DFT results

| Compound | System | Functional | Remark | Bond length Cl-Al [Å] | Hydrogen-bond length from H to its acceptor (accepted from O) [Å] | Height above the adsorbate-free surface's top heavy atom [Å] |
|---|---|---|---|---|---|---|
| TiN(111) covered by 2/3 ML O + 1/3 ML OH, both on the N sites that continue the bulk lattice | Cl atom (bonded to Al; accepting an H bond from O; one of 3 alike) of intact adsorbed AlCl3, coverage 1.08 per nm² | r²SCAN+rVV10 | an idealized termination | 2.15 | 1.99 | 2.7 |